* SrScPO (space group Pmc21), neutral O vacancy, 32-atom cell: DD-RSH-CAM computed gap between the highest occupied and lowest unoccupied levels 1.690 eV
* CaPb2Te3, (010) film, about 10 Å thick, with Zn for the outermost Ca: GGA-PBEsol (remark: doubtful: the gap is so narrow that the bands may be crossed or inverted) computed Eg 0.1 eV
* Pd4P (space group I41/a), (110) surface, 7.2 Å film: HSE06 density of states within about 0.2 eV of the Fermi energy 0.363 states/eV per atom
* Cd3Se2Te (space group Cc), (010) surface, 7.6 Å film: HSE06 mean nearest-neighbour distance 2.619 Å, vertical distance between the film's topmost and bottommost nuclei 6.040 Å, shortest nearest-neighbor distance 2.545 Å
* cubic Ca3Ir4Ge4 (space group I-43m, cubic): SG4 density of states within about 0.4 eV of the Fermi energy 0.423 states/eV per atom
* tetragonal YPt2Cu (space group I4/mmm, tetragonal): GGA-PBEsol (remark: without LO-TO splitting) ω_max(Γ) 203 1/cm
* tetragonal Ba2Mg4GaSn3 (space group P-4m2, tetragonal), point defect Ba_i^{×}, 30-atom cell, μi = μi(pure element): r²SCAN (remark: doubtful: the cell's symmetry or starting geometry may have kept it from a lower structure) formation enthalpy 1.7 eV
* RhTeBr (space group P21/m), sheet, 2 layers: HSE12s computed Eg 1.2 eV
* triclinic AuAlClBr3 (space group P1, triclinic): PET-OMAD-S+D3(BJ) (machine-learned potential) formation energy from the elements -0.9 eV/atom
* LaZr2Sn (space group Cmcm): HISS density of states within about 0.2 eV of the Fermi energy 0.726 states/eV per atom
* CrAl, (110) film, about 11 Å thick, with In for the outermost Al: WC (remark: doubtful) density of states within about 0.2 eV of the Fermi energy 0.802 states/eV per atom, spin polarization P close to the Fermi level 1.93 %, highest spin magnetic moment among all atomic sites 2.189 Bohr magnetons
* trigonal Hf3NbAl2C2 (space group P3m1, trigonal), (11-20) surface plane, 6.4 Å thick layer: r²SCAN computed Eg 0.0 eV
* monoclinic HgGa2Se2 (space group C2/m, monoclinic), (010) surface plane, 3.7 Å thick layer: TM ionization potential (IP) 5.1 eV
* monoclinic FeMo3B4 (space group Pm, monoclinic): PBEsol+DMFT largest long-lived d-shell local moment in the paramagnetic state 1.135 Bohr magnetons, largest instantaneous d-electron local moment 1.998 Bohr magnetons, quasiparticle mass enhancement 2.098
* triclinic Au4InSi (space group P-1, triclinic): GGA-PBEsol lowest optical phonon frequency at Γ (imaginary shown as negative) 23.59 1/cm
* trigonal SrSbAsO6 (space group P312, trigonal), (11-20) surface plane, 7.7 Å thick layer: HSE06 ionization potential (IP) 8.2 eV